{"compound": "cubic PbTiO3", "space_group": "Pm-3m", "system": "started as Pm-3m", "method": "r2SCAN", "calculated energy band gap [eV]": 1.90}